DFT results

| crystal | space group | system | functional | remark | result |
|---|---|---|---|---|---|
| In₂AlPAs₂ | No. 156 | neutral phosphorus vacancy (V_P) (next to 3 Al and 1 In), periodic cell with 48 atoms | r²SCAN+D3(BJ)-ATM | doubtful: the moment doesn't fit the electron count, so bands are partly filled on this k-mesh | calculated gap between filled and empty levels 0.000 eV |
| ordered Cd₀.₅Hg₀.₂₅Zn₀.₂₅Se | No. 115 | - | PBEsol | - | calculated gap between filled and empty levels 0.134 eV |
| Al₂NP | No. 156 | tin atom occupying a phosphorus lattice site (Sn_P) (site 2 of 2), on 1 of 8 sublattice sites | PBEsol | - | calculated gap between filled and empty levels 0.000 eV |
| chalcopyrite cadmium germanium diarsenide | - | lithium atom occupying a germanium lattice site (Li_Ge), 25% Li doping | vdW-DF3-opt1 | - | calculated gap between filled and empty levels 0.000 eV |
| ordered W₀.₂₅Mo₀.₇₅S₀.₅Te₁.₅ | No. 8 | neutral tellurium vacancy (V_Te) (site 1 of 6), periodic cell with 24 atoms | HSE06 | - | calculated gap between filled and empty levels 0.000 eV |
| NiBi₂F₈ | - | tin atom occupying a bismuth lattice site (Sn_Bi) in a sheet, on 1 of 6 sublattice sites | HISS | not the ground state | calculated gap between filled and empty levels 2.506 eV; net spin moment of the cell 7 μB; largest spin moment on one atom 1.812 μB |
| ordered ZnS₀.₇₅Te₀.₂₅ | No. 160 | neutral sulfur vacancy (V_S) (site 1 of 3), periodic cell with 32 atoms | B3LYP | - | calculated gap between filled and empty levels 0.953 eV |
| ordered Rb₀.₅K₁.₅CdSn | No. 6 | neutral cadmium-on-potassium antisite defect (Cd_K) (site 2 of 3), periodic cell with 32 atoms | LDA | - | calculated gap between filled and empty levels 0.000 eV |
| Zr₂TiGeO₈ | No. 21 | neutral native titanium interstitial (Tiᵢ), periodic cell with 48 atoms | HSE06 | - | calculated gap between filled and empty levels 0.288 eV; net spin moment of the cell 2 μB; largest spin moment on one atom 0.664 μB |
| Ga₇BAs₄Sb₄ | No. 38 | germanium atom occupying an arsenic lattice site (Ge_As) (site 1 of 3), 25% Ge doping | GAM | - | calculated gap between filled and empty levels 0.000 eV |
| Ti₃GeO₈ | No. 3 | neutral titanium vacancy (V_Ti) (site 1 of 3), periodic cell with 24 atoms | r²SCAN+D3(BJ)-ATM | - | calculated gap between filled and empty levels 0.762 eV |
| HfTi₂SiO₈ | No. 3 | neutral titanium vacancy (V_Ti) (site 2 of 2), periodic cell with 24 atoms | DD-r²SCANH | - | calculated gap between filled and empty levels 2.286 eV; net spin moment of the cell 4 μB; largest spin moment on one atom 0.743 μB |
| Fr2Ga3 | Fmmm | Sn substituting for Ga (5-fold site), 1 in 18 | HSE06 | - | calculated gap between filled and empty levels 0.000 eV |
| HgZn₂Te₃ | No. 5 | neutral hydrogen at an interstitial site (Hᵢ), periodic cell with 24 atoms | PBEsol | - | calculated gap between filled and empty levels 0.000 eV |
| In₆GaN₇ | No. 148 | oxygen atom occupying a nitrogen lattice site (O_N) (next to 6 In), 7.14% O doping | LDA | - | calculated gap between filled and empty levels 0.000 eV |
| Ta₂NbVN₄ | No. 187 | oxygen atom occupying a nitrogen lattice site (O_N) (next to 3 Ta and 3 V), on 1 of 16 sublattice sites | HSE06 | - | calculated gap between filled and empty levels 0.000 eV |